DFT results

We ran HSE06 on a pair made of a substitutional tantalum impurity at the hafnium site and a substitutional yttrium impurity at the hafnium site in orthorhombic HfO₂ (Pca2₁) (charge state +1, total spin 1/2, approximate point group C1) (remark: the electron may be partly the host's own) and found that its total spin-up minus spin-down population of the Hf atoms is -0.04 electrons, its total spin-up minus spin-down population of the O atoms is 1.04 electrons, its total spin-up minus spin-down population of the Ta atoms is 0.00 electrons and its total spin-up minus spin-down population of the Y atoms is 0.00 electrons.
When gaseous Ti(NCO)(NMe2)3⁺ (doublet, cation of: tris(dimethylamido)(isocyanato)titanium) is calculated with ωB97X-D3(BJ), the minimum Hirshfeld spin population on a single dimethylamido ligand is 0.02 and the highest Hirshfeld fragment spin population among the dimethylamido ligands is 0.91.
We ran r2SCAN on an H atom (neighbours In at 1.80 Å (which has 4 O), Ga at 1.92 Å (4 O); nearest O at 2.51 and 2.69 Å; H at 2.05 Å) at an O vacancy holding two H (charge 0; as two H on metals; the missing O was bonded to 2 In and 2 Ga; nearest metals Ga at 2.2 Å, Ga at 2.2 Å, In at 2.3 Å, In at 2.8 Å and In at 3.4 Å) in a-InGaO (In:Ga = 1:1) (remark: such values missed their lab check, which had only other elements; a learned potential made the glass) and found that its ²H quadrupole coupling constant C_Q is 0.061 MHz and its electric field gradient asymmetry parameter is 0.15.
We ran rev-vdW-DF2 on H₂O on the dmpd-covered Ru(101̄5) surface (1.2 dmpd nm⁻²) (1.69 nm² cell, dmpd: 2,4-dimethylpentadienyl) (remark: this method missed its lab check on clean surfaces) and found that its adsorption energy E_ads (negative = bound) is -0.81 eV.
We ran HSE06 on r²SCAN geometries on a Ga atom (bonded to 4 O at 1.84 to 1.91 Å) (the lower in coupling of 2 such) in a-GaZnO (Ga:Zn = 1:1) (undefected host, quenched structure no. 8) (remark: such values missed their lab check; a learned potential made the glass) and found that its C_Q (e²qQ/h) of ⁷¹Ga is -22.6 MHz.
When a substitutional vanadium impurity at the magnesium site in cubic MgZn₃Se₄ (P4̄3m) (alloy with ordered site occupancies) is calculated with r²SCAN with HSE06 band edges (remark: less sure for a partly filled d or f shell; the host's gap may be too narrow; this method missed its lab check), the E(1+/0) - E_VBM is 1.69 eV and the E_CBM - E(1+/0) is 0.95 eV.
We ran r2SCAN on cleavage along a (111) plane doped with F at Si sites in cubic CoSi₂ (Fm3̄m) (fluorite-type structure, 2.05 F per nm² (1 per 4 primitive surface cells), charge-neutral cell, cleaved between atomic planes 1.53 Å apart, Si-terminated on both sides) (remark: not checked against measurements) and found that its change in relaxed work of separation per F atom (bulk-to-surface segregation energy, negative if embrittling) is -1.86 eV, its relative shift of the relaxed separation work from the pure-crystal value is -18.1 % and its ideal work of separation to form two relaxed surfaces is 2.75 J m⁻².
We ran DD-PBE0 on HSE06 geometries on a pair made of a substitutional hafnium impurity at the aluminum site and the hydrogen interstitial in α-Al₂O₃ (R3̄c) (charge -1, spin 1/2, about C1 symmetry, nucleus: Al with 6 O at 1.83 to 1.98 Å, 3.66 Å from the atom with the most spin) and found that its ²⁷Al quadrupolar coupling constant is -3.22 MHz and its Voronoi spin population of the atom is 0.003 electrons.
We ran DD-r²SCAN + one-dimensional multiphonon theory with HSE06 coupling on a substitutional platinum impurity at the zirconium site in monoclinic ZrO₂ (net magnetization 1 μB (q = -3), 0 μB (q = -4), metastable geometry for q = -3) (remark: it has rearranged away from the named sites; one charge is never the lowest (negative U); the repulsion is overstated; such values missed their lab check badly, and real capture can be far faster) and found that its direct MPE electron capture cross section at 300 K (initial charge -3) is 5.1e-21 cm².
When the reaction of RuCl₂(CO)₃ with CH₃OH to form Ru(CH₃O)Cl(CO)₃ and HCl in the gas phase is calculated with PBE0-D3(BJ)//ωB97X-D3(BJ) (remark: the same calculation in ωB97M-V missed its lab check on transition metals' reaction enthalpies), the ΔH of reaction at 298 K is 56.1 kJ mol⁻¹.
We ran r²SCAN+rVV10 on the reaction N-GaMe2* + N2H4 → N-GaMe(NHNH2)* + CH4 (co-reactant's ligand exchange; following N-H* + GaMe3 → N-GaMe2* + CH4; the grafted Ga is bonded to one N and one NH2 of the surface) on (101̄0)-oriented GaN functionalized with a single NH₂ at every surface Ga site and a single H at every surface N site (A_cell = 0.99 nm²) and found that its calculated thin-slab E_g including surface states prior to reaction is 2.56 eV and its calculated energy gap of the reacted thin slab including surface states once any gaseous product has left is 2.56 eV.
When an N atom (in C6H18N3Sn; bonded to 2 C and Sn, and to In of the surface; one of 2 alike) of the adsorbed product of the step O-H* + Sn(NMe2)4 → O-Sn(NMe2)3* + HNMe2 on hydroxylated bixbyite In₂O₃(111) surface with 3.4 bridging OH groups per nm² (adsorption density 0.56 nm⁻²) is calculated with r²SCAN on r²SCAN+rVV10 geometries (remark: the product may have lower forms), the Bader effective charge of nitrogen in the ground state is -1.23 e, the atoms-in-molecules (AIM) charge on N with the core vacancy present and its charge counted is -1.18 e and the gain in QTAIM electron population of the adsorbate due to the core hole (exaggerates the charge transfer) is 0.25.
We ran r2SCAN on the chlorine interstitial in hexagonal GeO₂ (in the lowest-energy configuration along its migration path) (remark: not checked against measurements) and found that its relaxation volume at charge +1, Fermi level at the top of the valence band is 18.3 Å3 and its relaxation volume (charge state +1, electron reservoir at the CBM) is 25.0 Å3.
We ran r²SCAN+rVV10 on the etch step (*Ge)SiI3 + H(g) → *Ge• + SiHI3(g) (H• breaking the last Si-Ge back bond, from the Si side) on H-terminated Ge(111) (one H per surface Ge atom) (A_cell = 1.25 nm²) (remark: this method missed its lab check on barriers; a lower path may exist; a state is metallic, and so sensitive to the k-mesh; any barrier to the etchant's arrival is left out; for an etchant aimed at that atom, though a free one may go elsewhere; semilocal DFT tends to lower or remove radicals' barriers) and found that its energy barrier measured from the path's initial state is 0.07 eV.
When a shorted capacitor of polar (Pca21) Hf0.5Zr0.5O2 (111) between Ir(111) electrodes (6 cation planes thick, ordered alloy, fcc Ir strained to fit the film, abrupt single-domain model, polarization counted from cubic fluorite, with 1 O added for each outermost cation at its top interface) is calculated with TASK on r²SCAN+rVV10 geometries (remark: not checked against measurements; such voltages were far off in lab checks, mostly with the wrong sign), the built-in potential V_bi (n-type Schottky barrier at the top electrode minus that at the bottom, at D = 0) is 1.11 V.
When an O atom (bonded to 2 In, 1 Ga and 1 Zn; 3.11 Å from the defect) at an O vacancy (charge +2; the missing O was bonded to 2 In and 1 Ga; nearest metals In at 2.0 Å, Ga at 2.1 Å, In at 2.7 Å, Zn at 3.1 Å and Ga at 3.1 Å) in amorphous In-Ga-Zn-O (In:Ga:Zn = 4:1:1) is calculated with HSE06 on r²SCAN geometries (remark: such values missed their lab check; a learned potential made the glass), the C_Q (e²qQ/h) of ¹⁷O is 1.84 MHz.